First-principles data

LAK on r²SCAN geometries gives an O atom (neighbours Zn at 1.85 Å (which has 3 O), In at 2.10 Å (4 O), Ga at 2.14 Å (5 O), In at 2.19 Å (6 O); 2.54 Å from the defect) at an O vacancy with one H 2.8 Å away (charge 0; as H on metal; the missing O was bonded to 1 Ga and 3 Zn; the metals nearest to the vacant site are Zn at 1.9 Å, In at 2.2 Å, Zn at 2.6 Å, Zn at 2.7 Å and Zn at 3.1 Å) in amorphous InGaZnO4 (cooled at 3 K/ps) (remark: a learned potential made the glass; it may ionize in a larger cell; this form is never the stable one in HSE06) a site-projected s spin magnetisation (PAW sphere) of 0.005 electrons and a n$_p$↑ − n$_p$↓ within the atomic PAW sphere of 0.045 electrons. ωB97M-V/SMD//B3LYP-D4 gives the second intermediate in Si–Ge bond cleavage of Si(OH)$_3$-Ge(SiH$_3$)$_3$ (SiGe cluster model) by HF in water (3 further explicit waters, etchant at 1 mol/L, associative path; at this point: with the bond broken and a new group on the center) an IAO partial charge of the central Si of 2.00 e, a q$_{IAO}$(leaving Ge) of -0.63 e and a Wiberg bond order (WBO) of the new silicon–fluorine bond of 0.62. rev-vdW-DF2 gives the band of the bend of SiH bonded to three Si (4 modes per cell) at the reacting site after the step O-H* + O-MoO2Cl* → (O)2MoO2* + HCl (earlier: MoO2Cl2 binds at O-H and loses Cl as HCl) on Si(100)-(2×1), with one OH and one H on each dimer, and every OH on the same side of the row (1.2 nm² cell) (remark: the product may have lower forms) a mean harmonic wavenumber weighted by IR intensity of 589 cm-1. DD-PBE0 on r²SCAN+rVV10 geometries gives Ruddlesden-Popper Sr$_5$Ti$_4$O$_{13}$ with 2 Sr replaced by La and 2 Ti replaced by Al per 2 formula units (lowest-energy config. found, stress = 0, SG P-1) (remark: not checked against measurements; its symmetry isn't settled) a calculated VBM–CBM gap of 3.6 eV. rev-vdW-DF2 predicts that *POF$_3$ → *PF$_3$ + *O over Pt(111) (remark: not checked against measurements) has a ΔE$_{rxn}$ (species adsorbed separately) of -0.02 eV. r²SCAN + T-matrix and Boltzmann transport predicts that Ta on Ga's site in zinc-blende GaAs (F-43m) (charge +1, 1 unpaired electron, no free-carrier scattering, 1e20 defects/cm³) (remark: this method missed its lab check on dopants that give free carriers; leaves out scattering by the defect's spin or reorientation; the force constants are rough; sensitive to a small gap between the defect's levels) has an average phonon-defect scattering rate at 0.5 THz due to the mass difference only of 0.030 ns⁻¹, an average phonon-defect scattering rate at 1 THz due to the mass difference only of 0.80 ns⁻¹, an average phonon-defect scattering rate at 1.5 THz due to the mass difference only of 15 ns⁻¹, an average phonon-defect scattering rate at 2 THz due to the mass difference only of 60 ns⁻¹, an average phonon-defect scattering rate at 3 THz due to the mass difference only of 22 ns⁻¹ and an average phonon-defect scattering rate at 4 THz due to the mass difference only of 7.7 ns⁻¹. rev-vdW-DF2 gives the band of the Si-N stretch of NH bonded to two Si (mixed with the Si-F stretch of F bonded to Si; one mode per cell) on amorphous Si3N4 with 4.3 F and 4.3 NH per nm² (1.2 nm² surface cell) (remark: such values missed their lab check in r2SCAN+rVV10; one small patch, and a learned potential made the glass) a harmonic frequency ω of 906 cm-1. RPBE//rev-vdW-DF2 gives the RuCl₄* + AlCl₂* → AlCl₃* + RuCl₃* step on the (110) surface of RuAl with mixed Al/Ru termination (remark: this method puts whole depositions too far uphill) a ΔE$_{rxn}$ (species adsorbed separately) of 0.42 eV. r²SCAN with HSE06 band edges gives interstitial Pd in wurtzite BeO (No. 186) (remark: a lower state may be missing; less sure for a partly filled d or f shell; the host's gap may be too narrow) a trap level E$_t$ − E$_v$ (+/0) of 4.18 eV, a trap depth E$_c$ − E$_t$ (+/0) of 5.38 eV, a trap level E$_t$ − E$_v$ (0/2-) of 7.47 eV and a trap depth E$_c$ − E$_t$ (0/2-) of 2.09 eV. DFT (r2SCAN) gives Hf on the Al site complexed with a missing N atom in w-AlN (ground-state structure at each charge state q) (remark: not checked against measurements) a minimum eigenvalue of the elastic dipole tensor P(q = -1), electron chemical potential at the VBM (positive for a defect that expands the host) of 1.8 eV, an intermediate principal value of the elastic dipole tensor (positive = expansive) for charge state -1, Fermi level at the VBM of 11.1 eV and a largest elastic dipole eigenvalue at charge -1, Fermi energy at the valence-band maximum (positive if the lattice expands) of 15.1 eV. DFT (r2SCAN) gives interstitial K in theta-Al$_2$O$_3$ (in the most stable geometry along its diffusion pathway) (remark: not checked against measurements) a minimum eigenvalue of the elastic dipole tensor P(q = +1), electron chemical potential at the VBM (positive for a defect that expands the host) of 13.1 eV, an intermediate principal value of the elastic dipole tensor (positive = expansive) for charge state +1, Fermi level at the VBM of 21.5 eV and a largest elastic dipole eigenvalue at charge +1, Fermi energy at the valence-band maximum (positive if the lattice expands) of 40.1 eV. DFT (r2SCAN) gives an In atom (bonded to 6 O; 2.74 Å from the defect) at interstitial H (charge +1; as a hydroxyl; nearest metals Ga at 2.5 Å, Ga at 2.5 Å, Zn at 2.6 Å, In at 2.7 Å and In at 2.7 Å) in In-Ga-Zn oxide (amorphous, 2:1:2 metal atomic ratio) (remark: such values missed their lab check, which had only other elements; a learned potential made the glass; includes a lasting rearrangement of the glass) a ¹¹⁵In NMR quadrupolar coupling parameter C_Q of -201 MHz and an EFG asymmetry parameter η of 0.36. ωB97M-V//ωB97X-D3(BJ) gives the gas-phase abstraction pathway from W(CH$_3$)$_6$ + OH to W(CH$_2$)(CH$_3$)$_5$ + H$_2$O a κ$_{Eckart}$ (highest TS, 100 °C) of 1, a κ$_{Eckart}$ (highest TS, 200 °C) of 1, a κ$_{Eckart}$ (highest TS, 300 °C) of 1 and a κ$_{Eckart}$ (highest TS, 400 °C) of 1. ωB97M-V/SMD//B3LYP-D4 with 12 explicit outer waters predicts that the formation of the [As(C$_3$H$_2$O$_4$)(OH)$_2$]⁻ anion by H⁺ release from aqueous [As(C$_3$H$_3$O$_4$)(OH)$_2$] (ligand, in any protonation state: malonate) (remark: this method missed its lab check; the method's mean absolute error on like measurements is 1.6 log units) has a negative base-10 logarithm of the acid dissociation constant at 25 °C of 1.9 and a standard reaction free energy ΔG° at 25 °C of 10.6 kJ mol⁻¹. HISS gives a gallium vacancy near the interface of HfO$_2$ with the (0001) surface of GaN (GaN side of interface 1, the Ga-face (0001) of GaN facing HfO$_2$, 6.1 Å in, 4 N neighbours) (remark: one site in one model; shallow levels aren't counted; the defect moves or rebonds away from this site; a broken-symmetry spin state) an equilibrium charge state with E$_F$ = E$_{VBM}$ of GaN of 4 e and a lowest-energy charge state with the Fermi level at the GaN CBM of -3 e. RPBE ΔSCF on r²SCAN+rVV10 geometries gives a surface W atom (bonded to H and 10 W, and to C of the adsorbate; level with the adsorbate-free surface's top heavy atom) beside intact adsorbed (benzene)(1,3-cyclohexadiene)ruthenium on adsorbate-free W (110) facet (coverage 0.88 × 10¹⁴ cm⁻²) (remark: its lab check passed, but had no case like this; partly dissociated, with a bond stretched by over 18%) a W 4f7/2 BE (vs. E$_F$, one-point calibration to experiment) of 31.12 eV and a ΔBE(W 4f7/2) vs. the substrate peak of -0.27 eV. RPBE//rev-vdW-DF2 predicts that the reaction Ti(CH3)Cl3* → Ti(CH2)Cl3* + H* on Al-terminated γ-TiAl(110) precovered with 6.6 C2H5 per nm² (supercell area of 1.37 nm²) (remark: the surface itself rearranges; the layer rearranges into a higher form than its reference, and a lower one may exist; may include a further rebuilding of the surface) has an E$_{TS}$ relative to the gas-phase reactant of 3.93 eV. r²SCAN+rVV10 gives P42/nmc tetragonal ZrO$_2$, Nd on 6.25% of cation sites, compensating O vacancies on 1.56% of O sites (film constrained in plane to the (111) net of the polar phase, biaxially strained by +2%, own lowest-energy orientation, alloy modeled by one Zr$_{30}$Nd$_2$O$_{63}$ SQS) (remark: not checked against measurements; the tetragonal cell is distorted, and is tetragonal only on average) a smallest pseudocubic lattice constant of 5.143 Å, a middle pseudocubic lattice parameter of 5.145 Å and a pseudocubic long-axis length of 5.273 Å. PBE0-D3(BJ)//ωB97X-D3(BJ) gives the entrance-channel complex of gas-phase protonolysis, Al(N(CH$_3$)$_2$)3 + CH$_3$SH → Al(N(CH$_3$)$_2$)2(CH$_3$S) + HN(CH$_3$)$_2$ (singlet spin state) (remark: not checked against measurements) a 298 K enthalpy referenced to the isolated reactants of -49.3 kJ mol⁻¹. DFT (r2SCAN) gives an interstitial Be in p-OSG (SiCOH), CH3/Si = 2/3 (lowest-energy site per supercell, averaged over supercells) (remark: not checked against measurements; the glass is a bond-switching model) a trap level E$_t$ − E$_v$ (2+/0) of 2.40 eV. ωB97M-V//r²SCAN+rVV10 gives the reaction O-H* + FeCp2 → O-Fe(C5H5)* + CpH (first ligand exchange) on hydroxylated monoclinic HfO$_2$(-111) surface with terminal and bridging OH densities of 2.3 and 2.3 nm⁻², respectively (1.31 nm² supercell) (remark: not checked against measurements) an adsorption energy before reaction (negative if bound) of -0.89 eV, a net reaction energy including product desorption, from separated reactants to separated products of 0.29 eV and an E(separated products, best site found) − E(separated reactants) of 0.60 eV. harmonic transition-state theory on optB88-vdW//rev-vdW-DF2 predicts that the reaction CHCO* → CH* + CO* on Ir(100) (remark: the same calculation in rev-vdW-DF2 missed its lab check on barriers) has a log10 of the forward rate constant in s⁻¹ at 200 °C of 8.7, a log10 of the forward rate constant in s⁻¹ at 300 °C of 9.5, a log10 of the forward rate constant in s⁻¹ at 400 °C of 10.1 and a log10(k$_{rev}$/s⁻¹) at 300 °C, per site at unit coverages of -2.6. hybrid DFT (HSE06) predicts that As on the Si site complexed with Cl on the C site in 4H-SiC (No. 186) (4H polytype, charge -1, spin 1/2, on the hexagonal site of C and the hexagonal site of Si, about C1 symmetry, nucleus: As with 3 C at 1.91 Å and 3 Si at 2.52 to 2.53 Å, part of the defect, 4.18 Å from the atom with the most spin) (remark: the isotropic part lacks core polarization; in a test radical the isotropic part was over 25% off the all-electron value) has an A$_{iso}$(⁷⁵As) of -1.02 MHz and a b(⁷⁵As) (anisotropic hf term, A∥ = a + 2b) of -0.03 MHz. HSE06 ΔSCF on r²SCAN+rVV10 geometries gives a surface O atom (bonded to H and 3 Mg, and to Hf of the adsorbate; donating 2 H bonds to O; 0.4 Å above the adsorbate-free surface's top heavy atom) beside intact adsorbed Hf(NMe2)4 on hydroxyl-covered MgO(111) bearing 13.1 bridge-bonded OH per nm² (coverage 1.09 × 10¹⁴ cm⁻²) (remark: its lab check passed, but had no case like this) an O 1s binding energy (referenced to the vacuum level of the adsorbate-free surface, calibrated to one measured line) of 533.94 eV and a ΔBE(O 1s) vs. the substrate peak of 1.86 eV.